tetragonal Na₂MoF₅ (sodium molybdenum fluoride) (#123) was studied in DFT-PBEsol (remark: not the ground state), where its magnetization M equals 0.38 μB/atom.